DFT results

## YSi2 in P6/mmm, Ti substituting for Si, 1 in 24
DFT-r2SCAN results
remark: doubtful
substitution energy: 0.12 eV

## MnFeCo₄Ni₈ in Cm
DFT-PBEsol results
volume per atom: 10.5 Å3/atom

## Y₆GeTe₃Se₂ in C2/m, (010) surface, film thickness 6.2 Å
DFT-PBEsol results
electronic density of states near the Fermi level (within about 0.2 eV): 0.483 states/eV per atom

## Ni₄CuIn in F4̄3m, neutral missing Ni atom (V_{Ni}), 24-atom supercell
TASK results
electronic density of states near the Fermi level (within about 0.4 eV): 0.793 states/eV per atom
spin polarization near EF: -44.81 %
total spin magnetic moment of the cell: 6.737 μB
maximum spin magnetic moment on a single atom: 0.568 μB